First-principles data

SrSc2Se4 (Cmcm, No. 63)
functional: the study of doping limits (r2SCAN+rVV10, against HSE06's band edges)
p-type doping limit above the VBM: -0.27 eV
n-type dopability limit below the conduction-band minimum (CBM): -0.75 eV